HSE06 run on Zr3Sc3Ru2Pd4 (I4/mmm), +1.6% biaxial strain in the (110) plane (remark: doubtful) finished: strain energy per atom = 7.802 meV/atom
vdW-DF2 run on Al3NPAs (P3m1), +2% uniaxial strain along [1-100] finished: strain energy per atom = -2.238 meV/atom, σ_uniaxial (tensile > 0) = -3.321 GPa
r²SCAN run on monoclinic MgB2SeS3 (Cm), (100) in-plane biaxial strain of +2.25% finished: strain energy per atom = 6.788 meV/atom, half-trace of the in-plane stress tensor (compression negative) = 2.601 GPa
GGA-PBEsol run on trigonal Ba3OS2 (P-3m1), +2.4% strain along [1-100], no Poisson relaxation finished: strain energy per atom = 3.478 meV/atom, σ_uniaxial (tensile > 0) = 1.622 GPa
GGA-PBEsol run on Al2BAs3 (Imm2), +0.5% biaxial strain in the (100) plane finished: strain energy per atom = 0.609 meV/atom, half-trace of the in-plane stress tensor (compression negative) = 1.026 GPa
GFN1-xTB (tight binding) run on tetragonal Ga3P2As (I-4m2), (001) in-plane biaxial strain of -2% finished: strain energy per atom = 5.990 meV/atom, half-trace of the in-plane stress tensor (compression negative) = -2.145 GPa
rev-vdW-DF2 run on CdI2-type silicon disulfide (P-3m1), -0.5% axial strain in the [11-20] direction finished: strain energy per atom = 0.301 meV/atom, σ_uniaxial (tensile > 0) = -0.969 GPa
r²SCAN run on hcp magnesium, -3.6% axial strain in the [11-20] direction (remark: doubtful) finished: strain energy per atom = 5.713 meV/atom
r²SCAN run on tetragonal NaAgGa2Te4 (I-4), (001) in-plane biaxial strain of -2.25% finished: strain energy per atom = 3.208 meV/atom, half-trace of the in-plane stress tensor (compression negative) = -0.724 GPa
GGA-PBEsol run on tetragonal Li2CdSnS4 (I-42m), (001) in-plane biaxial strain of +1.5% finished: strain energy per atom = 1.616 meV/atom, half-trace of the in-plane stress tensor (compression negative) = 0.766 GPa
optPBE-vdW run on monoclinic SnSi4Ge2C (Cm), (001) in-plane biaxial strain of -4.5% (remark: doubtful) finished: strain energy per atom = 34.31 meV/atom
MACE-MPA-0 (machine-learned potential) run on orthorhombic ruthenium diboride, (100) in-plane biaxial strain of -0.5% finished: strain energy per atom = 0.909 meV/atom, half-trace of the in-plane stress tensor (compression negative) = -3.285 GPa
PET-OMAD-S (machine-learned potential) run on rhombohedral KRhSe2 (R3m), (0001) in-plane biaxial strain of +3% finished: strain energy per atom = 14.05 meV/atom, half-trace of the in-plane stress tensor (compression negative) = 3.328 GPa
MEAM (force field) run on Cu (Fm-3m), +2% uniaxial strain along [001] finished: strain energy per atom = 1.088 meV/atom, σ_uniaxial (tensile > 0) = 1.517 GPa
MACE-MPA-0+D3(BJ) (machine-learned potential) run on trigonal ZrSn2S4Se2 (P3m1), +3% axial strain in the [11-20] direction finished: strain energy per atom = 6.724 meV/atom, σ_uniaxial (tensile > 0) = 3.038 GPa
BLYP run on tetragonal Mg5S2Te3 (I-4m2), shear strain of +1.8% between the [110] and [001] directions finished: strain energy per atom = 0.674 meV/atom, shear stress component = 0.394 GPa
GGA-PBEsol run on WMo2Cr (F-43m), -2.25% biaxial strain in the (001) plane, other dimensions held finished: strain energy per atom = 33.69 meV/atom, half-trace of the in-plane stress tensor (compression negative) = -17.19 GPa
GGA-PBEsol run on trigonal InGa3PSb3 (P3m1), +1% axial strain in the [0001] direction finished: strain energy per atom = 0.869 meV/atom, σ_uniaxial (tensile > 0) = 1.046 GPa
PET-MAD-S 1.6 (machine-learned potential) run on trigonal In2NAs (P3m1), (10-10) in-plane biaxial strain of -3% finished: strain energy per atom = 18.32 meV/atom, half-trace of the in-plane stress tensor (compression negative) = -4.598 GPa
r²SCAN run on rhombohedral ScInAl2N4 (R3m), (0001) in-plane biaxial strain of +0.5% finished: strain energy per atom = 0.786 meV/atom, half-trace of the in-plane stress tensor (compression negative) = 2.759 GPa
GGA-PBEsol run on orthorhombic AlBNP (Pmc2_1), (100) in-plane biaxial strain of -1.5% finished: strain energy per atom = 6.212 meV/atom, half-trace of the in-plane stress tensor (compression negative) = -5.698 GPa
Tersoff (force field) run on orthorhombic GeSi2 (Imma), (001) in-plane biaxial strain of -3% finished: strain energy per atom = 17.88 meV/atom, half-trace of the in-plane stress tensor (compression negative) = -4.654 GPa
GGA-PBEsol run on zinc-blende cadmium telluride, +0.8% axial strain in the [110] direction finished: strain energy per atom = 0.244 meV/atom, σ_uniaxial (tensile > 0) = 0.318 GPa
GGA-PBEsol run on monoclinic Cd2HgSeTe2 (Cm), shear strain of +2.25% between the [001] and [010] directions finished: strain energy per atom = 0.972 meV/atom, shear stress component = 0.445 GPa